a-GaZnO (Ga:Zn = 1:2), Ga atom (bonded to 4 O; 2.36 Å from the defect) at an O vacancy holding one H (charge +1; as H on metal; the missing O was bonded to 2 Ga and 1 Zn; nearest metals Zn at 1.9 Å, Ga at 2.0 Å, Ga at 2.4 Å, Zn at 3.2 Å and Ga at 3.3 Å) by DFT (r2SCAN) (remark: not checked against measurements; a learned potential made the glass; without the cell's charged background, about 0.2 eV higher per unit of positive charge; with the core hole its sign may differ) -> initial-state Ga 1s core-level binding energy shift relative to the Ga average in the defect-free film 0.55 eV, initial-state contribution to the Ga 1s binding energy shift, referenced to the same atom with no defect present 0.06 eV
Si–O bond cleavage in the silicon oxynitride cluster model Si(NH₂)₃-OSiH₃ by H₂PO₄⁻ in aqueous solution, 3 additional explicit water molecules, 1 M etchant, associative mechanism by ωB97M-V/SMD//B3LYP-D4 (remark: this method missed its lab check; probably overstates the barrier, as another protonated group would leave first) -> ΔG‡ at 25 °C (maximum rise in G from the reactants or any prior minimum) 98.4 kJ mol⁻¹, log10(k_Eyring/s⁻¹) per bond at 25 °C with 1 mol/L etchant -4.4
perovskite BaTiO3 with 1 Sc for Ti and 1 F for O in 8 formula units, lowest arrangement found, stress-free, space group Cm, pseudocubic axes a ≤ b ≤ c, single domain at 0 K and fixed strain by DFT (PBEsol) (remark: the same calculation in r2SCAN+rVV10 missed its lab check; the cell is polar, so this may be a frozen ferroelectric's response) -> directionally averaged static relative permittivity ε_r 49.1, static dielectric constant along a 57.7, static dielectric tensor component ε_bb 57.7, static dielectric tensor component ε_cc 32.0
polar o-phase (Pca21) HfO₂(001) with RuAl(110) top and bottom contacts shorted together, monodomain ferroelectric 8 cation layers thick, CsCl-phase RuAl strained to be commensurate with it, sharp interfaces, zero of polarization at cubic fluorite by RPBE on r²SCAN+rVV10 geometries (remark: the same calculation in r2SCAN+rVV10 missed its lab check; includes any change in the interface's bonding) -> n-type Schottky barrier for P away from the electrode relative to P toward it -0.64 eV
bulk MgF2 in P42/mnm, etch reaction MgF2(s) + en(g) → MgF2(en)(g) (en = ethylenediamine) by r²SCAN+rVV10 -> overall reaction energy per removed atom 2.22 eV
Si dangling bond (backed by two O and one Si) with added Cl near the interface of SiO2 on Si(111), at a depth of 1.4 Å in amorphous SiO₂ from interface 1 by HISS (remark: one site in one model; the site was built around H, so may be tight; a lower structure may be missing; not checked against measurements) -> passivation energy relative to Cl₂ molecules (negative if exothermic) with the Fermi level at Si midgap -3.31 eV, energy of the passivation reaction consuming HCl and liberating 1/2 H₂, for a Fermi level in the middle of the Si gap (negative values exothermic) -2.29 eV
ruthenium monosilicide in Pm-3m, cubic, vacancy-mediated Ni diffusion, Ru sublattice, paired with V_Ru, rich limits at the elemental references or the onset of spontaneous vacancy formation, other compounds not considered by DFT (r2SCAN) (remark: this method missed its lab check; an upper bound; diffusion in real samples may be far faster) -> diffusion activation energy at the equilibrium vacancy concentration under Ru-rich conditions 4.36 eV, diffusion activation energy at the equilibrium vacancy concentration under Si-rich conditions 4.09 eV
a-InGaZnO (In:Ga:Zn = 4:1:1), In atom (bonded to 5 O at 2.03 to 2.54 Å), melt-quench model no. 5, without defects by HSE06 on r²SCAN geometries (remark: such values missed their lab check, which had only other elements; a learned potential made the glass) -> quadrupole coupling constant C_Q of ¹¹⁵In -333 MHz
Al(C₂H₅)₃ adsorbate on the NiAl(110) slab with mixed Al–Ni termination and a pre-existing adlayer of 2.1 PF₃ units per nm², slab cell with a surface area of 0.94 nm² by rev-vdW-DF2 -> nearest surface Ni distance from adsorbate Al 2.53 angstrom, nearest-neighbor distance from adsorbate Al to surface Al 2.73 angstrom, nearest surface Al distance from adsorbate C 2.17 angstrom, maximum Al–C bond distance in the adsorbate 2.33 angstrom, longest C-C bond length in the adsorbate 1.54 angstrom
non-polar orthorhombic (Pbcn) HfO2 with Sr on 3.12% of the cation sites and Mo on 3.12% of the cation sites, stress-free, one quasi-random Hf30SrMoO64 cell by r²SCAN+rVV10 -> effective number of nearest neighbors of Sr 6.3, mean Sr bond length 2.415 angstrom, effective number of nearest neighbors of Hf 5.8, mean Hf bond length 2.081 angstrom, effective number of nearest neighbors of Mo 5.3, mean Mo bond length 1.899 angstrom
amorphous In₂O₃, In atom (bonded to 4 O at 2.04 to 2.12 Å) (the lower in coupling of 2 such), melt-quench model no. 7, without defects by DFT (r2SCAN) (remark: such values missed their lab check, which had only other elements; a learned potential made the glass) -> quadrupole coupling constant C_Q of ¹¹⁵In 160 MHz, quadrupolar asymmetry 0.81
ordered Hf₀.₅Zr₀.₅O₂ in P-1, triclinic, Re replacing Hf (ReHf), chemically ordered alloy by DFT (r2SCAN) (remark: the spin is unsure) -> local magnetic moment on the Re atom in charge state +2, within its PAW sphere 0.81 Bohr magnetons, local magnetic moment on the Re atom in charge state +1, within its PAW sphere 1.61 Bohr magnetons, local magnetic moment on the Re atom in charge state 0, within its PAW sphere 2.48 Bohr magnetons, local magnetic moment on the Re atom in charge state -1, within its PAW sphere 1.75 Bohr magnetons
V segregant at the coincidence interface between Mo(110) and β-Si₃N₄(0001), one solute atom per 1.05 nm², with Si₃N₄ strained 3.6% and 1.5% to fit a 15:2 surface-cell match at 19.5° rotation by DFT (PBEsol) (remark: the same calculation in r2SCAN missed its lab check; an idealized interface, with no sites tried inside the Si3N4; the fracture surfaces are metastable) -> solute-induced change in the work of separation per solute atom in the Rice-Wang model, solute on the Mo side after fracture (negative = embrittling) 0.21 eV
CH₃CHI adsorbed on Ru(0001) precovered with hexafluoroacetylacetonate at 1.3 per nm², 1.59 nm² cell, hfac: hexafluoroacetylacetonate by RPBE//rev-vdW-DF2 (remark: the same calculation in rev-vdW-DF2 missed its lab check on clean surfaces; the clean surface's cell may differ in width) -> ΔΔE_ads vs. clean surface (positive = weaker binding) -1.75 eV
a-SiO₂ (4.1 OH/nm²), band of the bend of OH bonded to Si (the highest in wavenumber of 3 such; one mode per cell) at the reacting site before the step O-H* + Si(nPr)(OMe)3 → O-Si(OMe)3* + C3H8, 1.5 nm² per periodic cell by r²SCAN+rVV10 (remark: not checked against measurements; one small patch, and a learned potential made the glass) -> per-cell infrared absorption intensity for light polarized normal to the surface 29 km/mol
hydroxylated β-Ga2O3(010), with 5.8 terminal OH and 5.8 bridging OH per nm², reaction O-GaEt2* + O3 → O-GaEt(OOOEt)* (oxidant's insertion; following O-H* + GaEt3 → O-GaEt2* + C2H6; the grafted Ga is bonded to one O and one OH of the surface), 1.37 nm² cell by ωB97M-V//r²SCAN+rVV10 (remark: not checked against measurements; an electron probably moves on adsorption; its electronic state is in doubt; the surface has already gained unpaired spins) -> binding energy before reaction (negative if bound) -1.26 eV
a 5-atom Re cluster on bare CoSi2(111), ending in a Si-Co-Si trilayer by r²SCAN+rVV10 (remark: this method missed its lab check; reactions weren't searched for, so a lower one may exist) -> energy difference E(surface bonds broken) − E(lowest intact form) -1.40 eV
α-aluminum fluoride in R-3c, rhombohedral, Se replacing F (SeF) by hybrid DFT (HSE06) (remark: the carriers may be the host's own; a charge may not be stable; not checked against measurements) -> highest stable defect charge state 5 e
intermediate of the gas-phase ligand exchange Ru(acac)3 + BH3 → RuH(acac)2 + BH2OC(CH3)(CHC(CH3)(O)), doublet, with both the old and the new bonds; acac: acetylacetonate by r²SCAN-D4//ωB97X-D3(BJ) (remark: not checked against measurements) -> ΔH(298 K) relative to separated reactants -76.1 kJ mol⁻¹
a Ge dangling bond (backed by two Si and one Ge) near the interface of SiO2 on relaxed Si0.75Ge0.25(001), 1.4 Å into the Si0.75Ge0.25 from interface 1, total charge +1, reaction: Ge-H + H in a bond of the channel → bare Ge + H2 by hybrid DFT (HSE06) (remark: one path at one site in one model; this method missed its lab check) -> E_saddle w.r.t. isolated dangling bond (q = 0) + H₂(g) + hole at the Si₀.₇₅Ge₀.₂₅ VB edge 0.88 eV, FS energy vs. bare neutral DB, H₂(g) and a hole at the Si₀.₇₅Ge₀.₂₅ VB edge 0.07 eV
fluorinated monoclinic HfO₂(-111) at a coverage of 18.3 F nm⁻², one impact of a neutral 50 eV Ar atom, incident along the normal, on a line that passes 1.88 Å from F 1.8 Å above the top and 1.18 Å from F 1.2 Å above the top, slab at 0 K, at the moment of the greatest force on the projectile by HSE06 on r²SCAN geometries (remark: not checked against measurements; one trajectory, not a mean) -> E_pot relative to the resting slab plus the isolated projectile 18.77 eV
8-formula-unit perovskite SrZrO₃ cell containing 1 In in place of Zr and 1 H on interstitial sites, zero-stress geometry in P1, lowest-energy atomic arrangement found, axes chosen so that a_pc ≤ b_pc ≤ c_pc by DFT (PBEsol) (remark: not checked against measurements; the cell is polar, so this may be a frozen ferroelectric's response; includes local shifts around the defects) -> P_ionic from formal oxidation states 2.1 μC cm⁻²
Al₂SiO₅-on-GaN heterostructure with (0001) substrate orientation, N atom (bonded to 4 Ga at 1.89 to 2.04 Å; 1.9 Å from the defect's centre; 1.5 Å into the GaN from the interface at the Ga face (0001) of GaN) at a Ga dangling bond (backed by three N) (charge +1; 1.2 Å into the GaN from the interface at the Ga face (0001) of GaN) in a stack by r²SCAN ΔSCF on HSE06 geometries (remark: atoms' shifts narrowly missed their lab check; one small model of the interface) -> N 1s binding energy shift with respect to the same atom without the defect 1.01 eV
a-GaZnO (Ga:Zn = 1:1), Ga atom (bonded to 4 O; 3.97 Å from the defect) at interstitial H (charge +1; as a hydroxyl; nearest metals Ga at 2.4 Å, Zn at 2.6 Å, Zn at 2.6 Å, Ga at 2.6 Å and Zn at 2.7 Å) by DFT (r2SCAN) (remark: such values missed their lab check; a learned potential made the glass) -> ⁷¹Ga quadrupolar coupling constant C_Q -6.0 MHz, quadrupolar asymmetry 0.78